Computed values

* a-GaZnO (Ga:Zn = 1:2), Zn atom (bonded to 4 O; to 5 O without the defect; 2.33 Å from the defect) at an O vacancy holding one H (charge +1; as H on metal; the missing O was bonded to 1 Ga and 3 Zn; nearest metals Ga at 1.7 Å, Zn at 2.2 Å, Zn at 2.3 Å, Zn at 2.6 Å and Zn at 3.4 Å): DFT-r2SCAN (remark: not checked against measurements; a learned potential made the glass; without the cell's charged background, about 0.2 eV higher per unit of positive charge; with the core hole its sign may differ) initial-state Zn 1s core-level binding energy shift relative to the Zn average in the defect-free film 0.03 eV, Zn 1s binding energy shift without final-state effects, relative to the same atom in the absence of the defect 0.55 eV
* amorphous oxide with a metal composition of In:Ga:Zn = 2:1:3, Zn atom (bonded to 4 O; 3.17 Å from the defect) at interstitial H (charge +1; as a hydroxyl; nearest metals Zn at 2.4 Å, Zn at 2.5 Å, Zn at 2.6 Å, Ga at 2.9 Å and Zn at 3.2 Å): DFT-r2SCAN (remark: not checked against measurements; a learned potential made the glass; includes a lasting rearrangement of the glass; without the cell's charged background, about 0.2 eV higher per unit of positive charge; with the core hole its sign may differ) initial-state Zn 1s core-level binding energy shift relative to the Zn average in the defect-free film 0.13 eV, Zn 1s binding energy shift without final-state effects, relative to the same atom in the absence of the defect -0.07 eV